Calculated properties

wurtzite GaN [P63mc], B on Ga's site next to interstitial N, charge +1, Cs symmetry / RPBE at r²SCAN's lattice / N–N bond length at the defect 1.277 Å / interatomic distance d_B–N from the defect B, averaged over 4 adjacent N atoms 1.612 Å
tetragonal zirconium silicate (ZrSiO4) [I4_1/amd, #141], fluorine–vacancy complex (F_O–Va_Zr), charge -1, atom: O with 1 O at 1.49 Å and 1 Si at 1.70 Å, 1.9 Å from the defect / r²SCAN ΔSCF (remark: such values missed their lab check; less sure, as charge may have moved towards the hole) / O 1s XPS chemical shift relative to the defect-free host 1.71 eV / final-state contribution to the O 1s core-level shift relative to the perfect crystal -0.12 eV